First-principles data

H-decorated O vacancy near the interface of amorphous HfO2 on amorphous InGa3Zn2O8, 0.1 Å deep in a-HfO2, measured from interface 2 | r²SCAN (remark: one site in one model; the defect moves or rebonds away from this site; a lower structure may be missing; the passivant doesn't stay bonded at the defect; a nearby site is lower; a lower state of another sort isn't counted; not checked against measurements) | binding energy (positive if bound) relative to a free H atom (Fermi level at the VBM of amorphous InGa3Zn2O8): 3.44 eV | binding energy (positive if bound) relative to a free H atom (Fermi level at mid-gap of amorphous InGa3Zn2O8): 2.58 eV | binding energy (positive if bound) relative to a free H atom (Fermi level at the CBM of amorphous InGa3Zn2O8): 1.73 eV
the reaction Al(CH3)Cl* → AlCl* + CH3* on Rh(111) | rev-vdW-DF2 (remark: this method missed its lab check) | activation barrier from the adsorbed reactant: 0.17 eV
quartz (O2Si) (#154), silicon interstitial, M_tot = 0 μ_B at q = +4, M_tot = 1 μ_B at q = +3, metastable state at q = +3 | r²SCAN (remark: one charge is never the lowest (negative U); an unsure charge correction; one vibration describes it poorly; such values missed their lab check) | Huang Rhys factor (charge +4, from the geometry of charge +3): 81 | effective phonon energy (charge +4, along the +4/+3 configuration coordinate): 38 meV | effective phonon energy (charge +3, along the +4/+3 configuration coordinate): 22 meV
aqueous cleavage of the Si-O bond of Si(OH)2-O in the ring Si(OH)2O(SiH2O)3 (a cluster model of SiO2) by H3PO4, associative attack at 1 molar etchant, with 3 more water molecules included explicitly | r2SCAN-D4/SMD//B3LYP-D4 (remark: this method missed its lab check; the change with temperature is unreliable) | log10 of the Eyring rate per bond in s⁻¹ (80 °C, 1 mol/L of etchant): 0.9 | log10 of the Eyring rate per bond in s⁻¹ (160 °C, 1 mol/L of etchant): 1.0
reaction Al(CH3)3* → Al(CH3)2* + CH3* on Al/Sc-terminated Al3Sc(111) precovered with 8.6 Cl per nm², slab cell with a surface area of 1.16 nm² | rev-vdW-DF2 (remark: this method missed its lab check on clean surfaces' barriers; it binds differently on the clean surface) | energy of the transition state less that on the clean surface, both relative to the gas: 1.42 eV
Si–Si bond oxidation in SiHF2-SiH3 (Si cluster model) by aqueous HO2⁻, stepwise oxidation mechanism, 3 additional explicit waters, etchant concentration 1 mol/L | ωB97M-V/SMD//B3LYP-D4 (remark: this method missed its lab check; the change with temperature is unreliable; another path, with a much lower barrier, may be taken instead) | Gibbs energy barrier at 80 °C (largest rise from the reactants or any minimum reached first): 36.5 kJ/mol | log10 of the Eyring rate per bond in s⁻¹ (80 °C, 1 mol/L of etchant): 7.5
the reaction tmm* → CH2C(CH)CH2* + H* on Ru(0001), tmm: trimethylenemethane | r2SCAN+rVV10//rev-vdW-DF2 (remark: not checked against measurements) | reaction energy (each species adsorbed separately): 0.14 eV
Al(CH3CH(CH2)CH3)(acac) adsorbed on Al/Ni-terminated NiAl(110), acac: acetylacetonate | optB88-vdW//rev-vdW-DF2 (remark: the same calculation in rev-vdW-DF2 missed its lab check) | formation energy (against Al(s), CH4(g), H2O(g) and H2(g)): 4.11 eV
oxygen vacancy (V_O) close to the interface between amorphous Al2O3 and amorphous In3GaZn2O8, at a depth of 6.8 Å in amorphous In3GaZn2O8 from interface 1, with 1 Ga, 1 In and 2 Zn nearest neighbors | HSE (remark: one site in one model; one charge is only metastable; the glass itself may hold the carrier; includes a wider rearrangement of the stack; not converged with the cell's size; an unsure charge correction; a lower structure may be missing; this method missed its lab check; includes rebonding) | mass-weighted displacement ΔQ between the charge states (+2/0): 21.1 amu^½ Å
amorphous InGaZnO4 of low density (4.75 g/cm³), O atom (bonded to 3 In and 1 Ga at 1.97 to 2.31 Å), defect-free, quenched sample 7 | LAK on r2SCAN geometries (remark: such values missed their lab check; a learned potential made the glass) | quadrupole coupling C_Q of ¹⁷O: 2.01 MHz
SiH3Br adsorbed on Mo(110) | detailed balance with unit sticking on rev-vdW-DF2 (remark: this method missed its lab check on binding energies; some starts fell apart, so it may be short-lived) | log10 of the desorption rate constant in s⁻¹ (200 °C): -10.7 | log10 of the desorption rate constant in s⁻¹ (300 °C): -6.0 | log10 of the desorption rate constant in s⁻¹ (400 °C): -2.7
Sc-substituted AlN in the zinc blende structure, with a Sc cation site fraction of 37.5%, zero stress, one Al30Sc18N48 special quasirandom structure (SQS) | r2SCAN+rVV10 (remark: not checked against measurements) | energy relative to the wurtzite phase: 108.0 meV per formula unit